In the lab, CaSnSiO5 (C2/c) shows a density of 4.3 g/cm³ (malayaite). We ran HSE06 on CaSnSiO5 (C2/c) and found that its calculated minimum direct band gap is 5.46 eV, its ρ is 4.51 g/cm³ and its formation energy with respect to competing phases is 3 meV atom⁻¹. When ZrTiCl4 (P-6m2, #187) is calculated with HSE06, the calculated minimum direct band gap is 1.11 eV. When NaZn2AlO4 (I-42m, #121) is calculated with r2SCAN, the calculated minimum direct band gap is 2.84 eV. We ran HSE06 on LiSi7S (P-3m1) and found that its calculated minimum direct band gap is 2.05 eV.